First-principles data

Within r2SCAN, AgAl₂GaIr₂Ti₃ (Amm2) is found to have a crystal density of 9.082 g/cc, a mean nearest-neighbor separation of 2.637 Å, a length of lattice vector a of 2.987 Å, a unit-cell parameter b of 12.67 Å, a c-axis length of 7.338 Å and a mean distance between the silver site and the 11 closest atoms of 2.742 Å.
Within r2SCAN, AgCuPt (P3m1) is found to have a crystal density of 13.81 g/cc, a mean nearest-neighbor separation of 2.647 Å, a length of lattice vector a of 2.761 Å, a c-axis length of 6.675 Å and a mean distance between the platinum site and the 12 closest atoms of 2.763 Å.
SrSnS2 (Pm) was studied in PBEsol, where its crystal density equals 4.392 g/cc, its mean nearest-neighbor separation equals 2.764 Å, its length of lattice vector a equals 4.189 Å, its unit-cell parameter b equals 4.139 Å, its c-axis length equals 5.899 Å and its ∠(a, c) of the conventional cell equals 91.31 °.
ZrRuZn (P-62m) was studied in PBEsol, where its crystal density equals 8.796 g/cc, its mean nearest-neighbor separation equals 2.653 Å, its length of lattice vector a equals 7.216 Å, its c-axis length equals 3.237 Å and its mean distance between the zinc site and the 4 closest atoms equals 2.603 Å.